Simulation summary

ZrNbCN in P3m1 by PBE (remark: doubtful: it includes the strain energy of another functional's geometry) -> formation energy from the elements -1.17 eV atom⁻¹